| formula | symmetry | case | method | remark | result |
|---|---|---|---|---|---|
| InGaZnO4 | P2/m | F on O's site next to interstitial F, Ga and Zn ordered in rows, charge +1, spin 1/2, on the O site with 2 Ga and 2 Zn at a mean 1.99 Å, about C1 symmetry, nucleus: O with 1 Ga at 1.81 Å and 2 Zn at 2.11 to 2.13 Å, with the most spin | PBEsol on HSE06 geometries | - | ¹⁷O hyperfine coupling (A_xx + A_yy + A_zz)/3 -31.8 MHz; anisotropic part b of the ¹⁷O hyperfine interaction (A∥ = a_iso + 2b) -64.0 MHz; oxygen-17 quadrupole coupling constant (QCC) -4.97 MHz; spin-up minus spin-down electron count in the atom's Voronoi cell 0.406 electrons |
| the reaction CCHC* → CHC* + C* on Ru(0001) precovered with 3.9 O per nm² | - | 1.02 nm² cell | harmonic transition-state theory on r²SCAN+rVV10//rev-vdW-DF2 | the same calculation in rev-vdW-DF2 missed its lab check on clean surfaces' barriers; the barrier may be too high, as the path starts above the reactants' lowest state | 200 °C forward rate constant, log10(k/s⁻¹) -1.0; 300 °C forward rate constant, log10(k/s⁻¹) 1.6; 400 °C forward rate constant, log10(k/s⁻¹) 3.4; log10 of the reverse rate coefficient in s⁻¹ per surface site at 300 °C, for unit coverages of the reacting species 4.2 |
| β-Si3N4(0001) with 6.0 NH2 and 6.0 NH per nm² | - | band of the wag of SiH2 bonded to I and N (one mode per cell) at the reacting site after the step N-H* + SiH2I2 → N-SiH2I* + HI, 1.5 nm² cell | r²SCAN+rVV10 | the product may have lower forms | contribution of the assigned motion to the band 67 % |
| non-crystalline HfO2 with 6.7 surface OH groups per square nanometer | - | inhibitor layer of diethyl sulfide (bound by Et2S → Et2S*), in-plane cell area 1.19 nm² | HSE06-D3(BJ)//r²SCAN+rVV10 | r2SCAN+rVV10 missed its lab check on layers' densities and losses; one patch of a glass that a learned potential made; this layer may not form | mean reaction energy of the molecules added between 0 and 0.8 per nm² -1.36 eV; mean reaction energy of the molecules added between 0.8 and 1.7 per nm² -0.78 eV; mean reaction energy of the molecules added between 1.7 and 2.5 per nm² -0.86 eV |